We ran HSE06 on r²SCAN+rVV10 geometries on polar Pca2₁ HfO₂ with cation-site fractions of 6.25% Y and 3.12% W (stress-free, one quasi-random Hf29Y2WO64 cell, uniform polarization reversal with the polar and spacer layers swapping roles) (remark: another path to the same state is lower) and found that its computed band gap (at the transition state) is 4.43 eV.
When w-GaN:Sb with Sb at 16.7% of cation sites (stress-free, one quasi-random Ga40Sb8N48 cell) is calculated with HSE06 on r²SCAN+rVV10 geometries (remark: this method missed its lab check), the computed band gap (counting any defect levels) is 0.90 eV.
When a (110)-stacked superlattice of perovskite-structured SrTiO₃ and CaTiO₃ (1 and 3 cation planes in turn, stress-free, space group Pcc2) is calculated with DFT-LDA (remark: not checked against measurements), the computed band gap is 2.37 eV.
We ran HSE06 on r²SCAN+rVV10 geometries on polar o-ZrO₂ with 12.5% of the cations replaced by Al and 3.12% of the O sites left vacant as compensation ((111) film at +2% biaxial strain, one quasi-random Zr28Al4O62 cell, uniform polarization reversal with oxygen crossing the cation planes, through Pbcm) (remark: the polar phase is strongly distorted) and found that its computed band gap (at the transition state) is 5.23 eV.
We ran HSE06 on r²SCAN+rVV10 geometries on polar orthorhombic (Pca21) HfO2 with Ca on 6.25% of the cation sites and compensating vacancies on 3.12% of the O sites ((111) film at 0% biaxial strain, one quasi-random Hf30Ca2O62 cell, lowest unconstrained path found for polarization reversal in 32 formula units) and found that its computed band gap (at the transition state) is 5.19 eV.
When Y/F co-doped BaZrO₃ perovskite (1 Y replacing Zr and 1 F replacing O per 8 f.u.) (lowest arrangement found, stress-free, space group Cm) is calculated with DD-PBE0 on r²SCAN+rVV10 geometries (remark: not checked against measurements), the computed band gap is 5.11 eV.
When magnesium and molybdenum co-doped zinc blende GaN, 12.5 at.% Mg and 4.17 at.% Mo on the cation sublattice (stress-free, one quasi-random Ga40Mg6Mo2N48 cell) is calculated with HSE06 on r²SCAN+rVV10 geometries (remark: this method missed its lab check), the computed band gap (counting any defect levels) is 1.55 eV.
When substoichiometric polar Pca2_1 Hf₀.₅Zr₀.₅O₂ with uncompensated oxygen vacancies occupying 3.12% of the O sublattice (clamped to the polar phase's (111) plane at +2% biaxial strain, in its own lowest orientation, one quasi-random Hf16Zr16O62 cell) is calculated with HSE06 on r²SCAN+rVV10 geometries (remark: not checked against measurements), the computed band gap (counting any defect levels) is 2.26 eV.
We ran r²SCAN+rVV10 on Cd-substituted ZnS in the zinc blende structure, with a Cd cation site fraction of 25% (stress-free, one quasi-random Zn36Cd12S48 cell) (remark: the same calculation in HSE06 missed its lab check) and found that its computed band gap (counting any defect levels) is 2.29 eV.
When a bilayer of WSiGeN4 (N-Si-N-W-N-Ge-N from the bottom) on WSi2N4 in AbBcBbA BaAcAaB stacking (sites lettered from the bottom, anions in capitals, strained to a common lattice) is calculated with HSE06 on r²SCAN+rVV10 geometries (remark: not checked against measurements), the computed band gap is 2.42 eV.
When a single layer of NbOI₂-type NbOI₂ (at -1% biaxial strain, relaxed from a polar start) is calculated with HSE06 on r²SCAN+rVV10 geometries (remark: not checked against measurements), the computed band gap is 1.60 eV.
When polar orthorhombic (Pca21) ZrO2 with Ce on 12.5% of the cation sites ((001) film at -2% biaxial strain, one quasi-random Zr28Ce4O64 cell, uniform polarization reversal through the tetragonal structure) is calculated with HSE06 on r²SCAN+rVV10 geometries, the computed band gap (at the transition state) is 4.07 eV.